Simulation summary

Formula; Functional; r(Zn–Si) for the bond formed in the first product [Å]; Mayer bond order (MBO) of the newly formed Zn–Si bond in the first product; net atomic charge of Zn in the first product by Hirshfeld partitioning [e]; d(Si–Cl) of the new bond in the second product [Å]; MBO(Si–Cl) for the new bond in the second product; q(Si) (Hirshfeld, second product) [e]
reaction of ZnCl2 with Si2Cl6 to form Zn(SiCl3)Cl and SiCl4 in the gas phase; ωB97X-D3(BJ); 2.33; 0.90; 0.45; 2.02; 1.25; 0.34